When Ti2MoRh9 (P4/mmm) is calculated with GGA-PBEsol, the N(E) within ~0.4 eV of E_F is 0.712 states/eV per atom.

We ran vdW-DF2 on the Ca2CdBi2 (100) surface (Cmc2_1) (7.1 Å thick film) and found that its ionization potential is 4.3 eV.

When the K2VBr6 (111) surface (Fm-3m) (5.9 Å thick film) is calculated with GGA-PBEsol, the WF is 5.5 eV.

When PbTi3O7 (P21/m) is calculated with HSE, the computed band gap E_g is 3.3 eV.

We ran LDA on cadmium on the gallium site (Cd_Ga) (next to 3 As and 1 P) in Ga2Al5P5As2 (Cm) (25% Cd-doped) and found that its computed widest band gap in the vicinity of the Fermi level is 0.921 eV and its computed gap between the highest occupied and lowest unoccupied levels is 0.000 eV.

We ran r²SCAN on the Ca3In3Sn2 (001) surface (Cmcm) (16.3 Å thick film) and found that its avg. NN distance r_NN is 3.080 Å, its distance between the top and bottom atomic planes of the slab is 15.06 Å and its minimum atomic pair distance r_min is 2.917 Å.

We ran HISS on the (11-20) surface of Ba6Pd2Zn (P-31m) (11.8 Å film) and found that its N(E) within ~0.2 eV of E_F is 0.665 states/eV per atom.

When CrAsSe (Pca2_1) is calculated with HSE, the computed widest band gap in the vicinity of the Fermi level is 1.476 eV, the computed gap between the highest occupied and lowest unoccupied levels is 1.476 eV and the max. atomic spin moment m_s is 3.202 μ_B.

We ran r²SCAN on fluorine on the carbon site (F_C) (next to 2 Hf, 1 Mo and 3 Zr) in HfZr2MoC4 (P-1) (sublattice concentration 1/16) and found that its energy of substitution is -3.2 eV.

We ran r²SCAN on ZrPd4Al3 (R-3m) and found that its N(E) within ~0.4 eV of E_F is 0.509 states/eV per atom.

We ran MN15-L on TaFe4Au (F-43m) and found that its N(E) within ~0.4 eV of E_F is 0.643 states/eV per atom, its spin polarization near E_F is -38.40 % and its max. atomic spin moment m_s is 2.844 μ_B.

We ran HSE on In substituting for Si in Ag2FeSiS4 (Pc) (1 in 4) and found that its energy of substitution is 1.3 eV.

We ran vdW-DF2 on SrCaPd2CuGe3 (P1) (remark: doubtful: it includes the strain energy of another functional's geometry) and found that its mixing energy relative to Ca2Pd2CuGe3 and Sr2Pd2CuGe3 in the Amm2 structure is 5.421 meV per atom.

We ran HSE on a neutral Sb vacancy in Ga6P5Sb (P3m1) (48-atom cell) (remark: doubtful: the moment doesn't fit the electron count, so bands are partly filled on this k-mesh) and found that its total spin moment m_s of the cell is 0.500 μ_B and its max. atomic spin moment m_s is 0.115 μ_B.

We ran r²SCAN on a two-dimensional crystal of In4TeSe2S and found that its avg. NN distance r_NN is 2.633 Å, its thickness d from the bottommost to the topmost atom is 5.853 Å, its cell parameter a is 8.130 Å, its b lattice parameter is 8.130 Å, its average bond length from Se to its 3 closest atoms is 2.653 Å and its average bond length from Te to its 3 closest atoms is 2.824 Å.

We ran HSE on arsenic on the tellurium site (As_Te) (next to 1 Be and 3 Zn) in Be2HgZnTe4 (P3m1) (sublattice concentration 1/16) and found that its computed widest band gap in the vicinity of the Fermi level is 1.474 eV and its computed gap between the highest occupied and lowest unoccupied levels is 0.000 eV.